Simulation summary

PBEsol predicts that ordered Ba0.5Ca0.5As (space group P-6m2) has an E_form of -1.1 eV/atom.
LDA predicts that antiferroelectric KCN has an E_form of -0.2 eV/atom. In experiments on KCN (Fm-3m), the formation enthalpy is -113 kJ/mol (298 K).
PBEsol predicts that Ti2VGe2 (space group P4/mbm) has an E_form of -0.6 eV/atom.
vdW-DF3-opt2 gives Ba2SrAg (space group R3m) (remark: doubtful: it includes the strain energy of another functional's geometry) an E_form of -0.1 eV/atom.
rVV10 predicts that Nb2WMo2S10 (space group Cm) has an E_form of -1.0 eV/atom.
SevenNet-0 (machine-learned potential) gives Si3CO8 (space group C2) an E_form of -2.3 eV/atom.
HSE06 predicts that ordered Mg0.5Cd0.5O (space group Pmmn) has an E_form of -1.9 eV/atom.
PBEsol predicts that Na5HCl3F (space group Cm) has an E_form of -1.6 eV/atom.
vdW-DF-cx gives ordered Cd0.75Hg0.25Se (space group Pmc2_1) (remark: doubtful: it includes the strain energy of another functional's geometry) an E_form of -0.4 eV/atom.
r2SCAN predicts that LaRh2O6 (space group P-31m) has an E_form of -1.7 eV/atom.
PBEsol predicts that RuPt5 (space group P4/mmm) has an E_form of 0.0 eV/atom.
HSE06 predicts that Y2Pd5Si2 (space group P4/mmm) (remark: doubtful: it includes the strain energy of another functional's geometry) has an E_form of -1.1 eV/atom.